DFT results

formula; space group; method; coherence fraction κC/(κP + κC) at 300 K from r2SCAN BTE calculations [%]; κph anisotropy ratio (max/min, 300 K, r2SCAN-BTE); κ_lat along the lowest-conductivity axis (T = 300 K, BTE, r²SCAN) [W m⁻¹ K⁻¹]; average frequency-normalised phonon linewidth at 300 K (Boltzmann transport, r2SCAN) [%]; mean κ_lat at T = 300 K obtained by solving the phonon Boltzmann equation with r2SCAN force constants [W m⁻¹ K⁻¹]
Sr₅Sn₂P₆; Pbam, No. 55; Boltzmann equation in r2SCAN+rVV10; 5.45; 2.01; 2.31; 1.48; 3.10